{"formula": "NbTa3O8", "sg": "C2/m", "xc": "DFT-PBEsol", "energy of formation [eV/atom]": -2.68}
{"formula": "In3Al2P4Sb", "sg": "Cm", "xc": "DFT-PBE", "remark": "doubtful: it includes the strain energy of another functional's geometry", "energy of formation [eV/atom]": -0.31}
{"formula": "Mg₃Pb₃S₄Se₂", "sg": "#8", "xc": "WC", "energy of formation [eV/atom]": -1.04}
{"formula": "GaB₃N₃P", "sg": "#25", "xc": "PET-OMat-S+D3(BJ) (machine-learned potential)", "energy of formation [eV/atom]": -0.38}
{"formula": "YCoTeSe", "sg": "#156", "xc": "PET-OMat-S (machine-learned potential)", "remark": "doubtful: it relaxed to a cell whose proportions differ from the given one's by over 8%", "energy of formation [eV/atom]": -0.84}
{"formula": "Ti₃Co₂Ni₂Si₅", "sg": "#25", "xc": "DFT-PBE", "energy of formation [eV/atom]": -0.56}
{"formula": "Ca₄As₂Se", "sg": "#187", "xc": "DFT-PBEsol", "energy of formation [eV/atom]": -1.06}
{"formula": "Sr₂ZrNbO₆", "sg": "#123", "case": "starting from the P4/mmm structure", "xc": "DFT-PBEsol", "energy of formation [eV/atom]": -3.11}
{"formula": "PbV₂SnO₇", "sg": "#46", "xc": "PBE+U", "energy of formation [eV/atom]": -2.11}
{"formula": "Ga2NP", "sg": "P3m1", "xc": "DFT-r2SCAN", "energy of formation [eV/atom]": -0.30}
{"formula": "Nb₂CN", "sg": "#227", "xc": "PET-OMAD-S (machine-learned potential)", "energy of formation [eV/atom]": -0.97}
{"formula": "SnCO₄", "sg": "#125", "xc": "MACE-MPA-0 (machine-learned potential)", "energy of formation [eV/atom]": -1.11}